Simulation summary

MS2 predicts that Si2GeC (P-4m2) has a computed band gap of 0.00 eV. SCAN predicts that spinel cadmium iron oxide (Fd-3m) has a computed band gap of 0.57 eV. Experimentally, it has a band gap of 2.3 eV (n-type).